First-principles data

[harmonic transition-state theory on r2SCAN+rVV10//rev-vdW-DF2] reaction Ru(PhEt)(chd)* → Ru(chd)* + PhEt* on Ru(0001) precovered with 7.5 O per nm², 1.59 nm² cell, PhEt: ethylbenzene, chd: 1,3-cyclohexadiene (remark: the same calculation in rev-vdW-DF2 missed its lab check on clean surfaces' barriers; any barrier to entering the layer is left out; may be too fast, as any rise to the separated fragments isn't counted): log10 of the reaction probability per collision from the gas (300 °C, if the layer doesn't block it) = -3.5